formula  system  functional  remark  result
SiOCH model surface of methylated a-SiO2 (2.8 Si-CH3/nm², 1.4 OH/nm²)  reaction [C2H3O2]* + Ru(acac)3 → acac* + [C2H3O2]Ru(acac)2 (Ru(acac)3 = tris(acetylacetonato)ruthenium) at a full inhibitor layer of acetic acid (bound by AcOH + OH* → C2H3O2* + H2O; 0.7 per nm²), 1.45 nm² periodic slab, gas held at 10 Pa  transition-state theory on r2SCAN+rVV10  not checked against measurements; a higher saddle may lie on the way; an unconfirmed saddle; crowded by its periodic images; one patch of a glass that a learned potential made; the slab may have a lower form; with estimated vibrations  log10 of the prefactor of the reaction from the adsorbed state in s⁻¹ (250 °C) 10.5; log10 of the rate constant of the reaction from the adsorbed state in s⁻¹ (250 °C) -12.9
reaction Co(iPr-dad)2* → Co(iPr-dad)* + iPr-dad* on Al/Co-terminated CoAl(110)  iPr-dad: 1,4-diisopropyl-1,4-diazabutadiene  RPBE//rev-vdW-DF2  DFT didn't follow the whole path; the reactant is unbound in this method, so this means little  activation barrier from the adsorbed reactant 0.01 eV
bare GaAs(001)-β2(2×4)  neutral In atom on Ga's site, lateral cell area of 2.55 nm²  r2SCAN+rVV10  -  mean length of the In atom's bonds to the host (in the second atomic layer (a fourfold site)) 2.67 Å; mean length of the In atom's bonds to the host (in the second atomic layer (a threefold site)) 2.59 Å; mean length of the In atom's bonds to the host (in the fourth atomic layer) 2.66 Å; mean length of the In atom's bonds to the host (in the sixth atomic layer) 2.60 Å
H_O (one H on an O site) in amorphous Ga2O3  avg. over sites  HISS + transition-state theory with r2SCAN prefactors  a learned potential made the glass; not checked against measurements  log10 of the lowest-barrier hop's rate per second (charge +1, from H on metal to a hydroxyl, at 100 °C) -6.5; log10 of the lowest-barrier hop's rate per second (charge +1, from H on metal to a hydroxyl, at 250 °C) -0.9; log10 of the lowest-barrier hop's rate per second (charge +1, from H on metal to a hydroxyl, at 400 °C) 2.2
diamond (carbon)  B–vacancy pair (B_{C}–V_{C}), charge +1, atom: C with 3 C at 1.53 to 1.56 Å and 1 B at 1.54 Å, 1.5 Å from the defect  HSE06 ΔSCF on r2SCAN geometries  such values missed their lab check  core-level C 1s binding-energy shift (relative to the perfect crystal) -0.39 eV
dissociation of gaseous BCl2(NCO)⁻ into BCl2⁻ and NCO  -  ωB97M-V//ωB97X-D3(BJ)  not checked against measurements  dissociation energy at 0 K 4.75 eV
gas-phase reaction WEt6 + H2O → WEt5(OH) + C2H6  -  ωB97M-V//PBE0-D3(BJ)  not checked against measurements  reaction enthalpy at 298 K -142.1 kJ/mol; Gibbs energy of reaction at 298 K and 1 bar -144 kJ/mol; Gibbs energy of reaction at 500 K and 1 bar -146 kJ/mol; Gibbs energy of reaction at 700 K and 1 bar -148 kJ/mol
PbHfO3 with the perovskite structure  T = 0 K, single domain, constant-strain conditions, stress-free R3c geometry, pseudo-cubic c ≥ b ≥ a  PBEsol  not checked against measurements; the cell is polar, so this may be a frozen ferroelectric's response  static permittivity along a 74.7; static permittivity along b 74.7; static permittivity along c 75.5
low-density a-InGaZnO4 model with ρ = 5.24 g·cm⁻³  O atom (bonded to 3 In and 1 Ga at 1.97 to 2.20 Å), defect-free quenched configuration #1  LAK on r2SCAN geometries  such values missed their lab check; a learned potential made the glass  quadrupole coupling C_Q of ¹⁷O -3.04 MHz
Ni(CH3C(O)CHC(CH2)O)(acac) adsorbed on Si-terminated NiSi2(111)  acac: acetylacetonate  rev-vdW-DF2  some starts fell apart, so it may be short-lived  net Bader charge on the adsorbate -2.11 e; work function change on adsorption (one adsorbate per 1.54 nm²) -0.77 eV; highest harmonic wavenumber of the adsorbate 3102 cm-1
Ir(211) with adsorbed CF2O  -  rev-vdW-DF2  this method missed its lab check on binding energies  harmonic free energy of adsorption at 10 Pa (200 °C) 0.16 eV; harmonic free energy of adsorption at 10 Pa (300 °C) 0.42 eV; harmonic free energy of adsorption at 10 Pa (400 °C) 0.67 eV
rutile TiO2 with 4 Ga for Ti and 4 Sb for Ti in 8 formula units  lowest arrangement found, stress-free, space group P-421m, the ideal rutile cell's axes a ≤ b  LDA  the same calculation in PBEsol on the r2SCAN+rVV10 structure missed its lab check  optical permittivity along a 4.41; optical permittivity along b 4.41; optical permittivity along c 4.74
vitreous HfSiO4  reaction Si-O + H2O → Si-OH + H-O of one molecule with one Si-O bond, at one 1.68 Å bond picked for a low product, with the attacked Si bonded to 4 O, and the leaving O to 2 Si at an angle of 130° to the bond, in the product  r2SCAN+rVV10  a learned potential made the glass; other bonds change too  Bader charge of the attacked Si 3.23 e; Bader charge of the leaving O -1.45 e; Bader charge of the molecule's O -1.54 e; Bader charge of the transferred H 0.64 e
amorphous indium gallium oxide with an atomic In:Ga ratio of 3:1  O atom (neighbours Ga at 1.89 Å (which has 5 O), In at 2.16 Å (5 O), In at 2.22 Å (6 O), In at 2.25 Å (5 O); 3.89 Å from the defect) at an O vacancy (charge +2; the missing O was bonded to 1 In and 2 Ga; nearest metals Ga at 2.1 Å, In at 2.3 Å, Ga at 2.8 Å, In at 3.4 Å and Ga at 3.4 Å), broadening width 1 eV, energies corrected to reproduce the experimental peak in ZnO  r2SCAN with a full core hole  not checked against measurements; a learned potential made the glass; includes a lasting rearrangement of the glass  peak cross-section of the O K-edge absorption (1st of 4 peaks) 0.96 Mb; peak cross-section of the O K-edge absorption (2nd of 4 peaks) 0.83 Mb; peak cross-section of the O K-edge absorption (3rd of 4 peaks) 0.81 Mb; peak cross-section of the O K-edge absorption (4th of 4 peaks) 0.63 Mb
the gas-phase reaction Ir(CH2CHCH2)(CO)3 → Ir(CH2CHCH2)(CO)2 + CO  -  a collision-limit estimate on ωB97M-V//PBE0-D3(BJ) with Lindemann falloff  not checked against measurements  log10 of an upper bound on the rate constant in s⁻¹ (300 °C, in 100 Pa of N2) 6.6
the reaction HCl* → Cl* + H* on Si-terminated C54-TiSi2(111) precovered with 7.3 Cl per nm²  1.36 nm² cell  r2SCAN+rVV10//rev-vdW-DF2  the same calculation in rev-vdW-DF2 missed its lab check on clean surfaces' barriers; the layer has a lower arrangement that the search missed; the surface itself rearranges; counts from the reactant's rearranged layer; the top may be too high, as its layer is in a higher form than the reactant's; may include a further rebuilding of the surface  energy of the transition state relative to the gas-phase reactant -0.09 eV; energy of the transition state less that on the clean surface, both relative to the gas 0.06 eV